DFT results

PBEsol at r2SCAN's lattice predicts that a substitutional scandium impurity at the zirconium site adjacent to a substitutional silicon impurity at the zirconium site in monoclinic zirconium oxide [No. 14] (charge -1, C1 symmetry, local vibrational mode: the 3rd highest of 3, mainly a stretch of O-Si) (remark: its lab check passed, but had no case like this) has a mode frequency (harmonic) of 826 cm-1.